compound & symmetry & system & theory & remark & result \\
\hline
Ge$_4$Ni$_4$Sc$_3$ & No. 71 & neutral vacant scandium site (6-fold site), 33-atom cell & DFT (r2SCAN) & - & mean outward shift of the defect site's first shell of neighbours -0.113 Å; largest shift of a host atom 0.174 Å \\
N$_2$W(11$\bar{2}$0) surface & No. 181 & 6.8 Å film & DFT (PBEsol) & - & work function 5.17 eV \\
ordered Ga$_{0.5}$Al$_{0.5}$Bi(11$\bar{2}$0) surface & No. 160 & 9.0 Å film & HISS & - & ionization energy 4.69 eV \\
Ga$_5$Ti$_2$(1 0 0) surface & No. 127 & 4.5 Å film & r2SCAN+SOC & doubtful: it includes the strain energy of another functional's geometry & surface energy 1.67 J/m² \\